The etch step (*Si)(*SiH)2SiF + HF(g) + HF(g) → (*SiH)2SiF2 + *SiH + HF(g) (HF breaking the Si-Si back bond, with a second HF as the proton's relay) on Si(110), with one H on each top Si atom (1.25 nm² cell) was studied in HSE06-D3(BJ)//r2SCAN+rVV10 (remark: its k-points omit Γ, so the gap may be too wide), where its calculated gap of the thin slab with its surface states (before the step) equals 2.51 eV, its highest occupied level of the slab (before the step, relative to vacuum) equals -5.69 eV, its lowest unoccupied level of the slab (before the step, relative to vacuum) equals -3.18 eV, its calculated gap of the thin slab with its surface states (after the step, with any gaseous product gone) equals 2.55 eV, its highest occupied level of the slab (after the step, with any gaseous product gone, relative to vacuum) equals -5.94 eV and its lowest unoccupied level of the slab (after the step, with any gaseous product gone, relative to vacuum) equals -3.39 eV.
Within HSE06-D3(BJ)//r2SCAN+rVV10, the etch step (*O)2GeF2 + H2O(g) → (*O)GeF2(OH) + *OH (H2O breaking the Ge-O back bond; once the site has reacted with 1 HF; Ge in place of the reacting Si atom) on hydroxylated α-cristobalite SiO2(101) (4.9 OH/nm², single silanols) (periodic slab with a lateral area of 1.63 nm²) is found to have a calculated gap of the thin slab with its surface states (before the step) of 7.48 eV, a highest occupied level of the slab (before the step, relative to vacuum) of -9.26 eV, a lowest unoccupied level of the slab (before the step, relative to vacuum) of -1.78 eV, a calculated gap of the thin slab with its surface states (at the transition state) of 7.34 eV and a calculated gap of the thin slab with its surface states (with the products adsorbed) of 7.32 eV.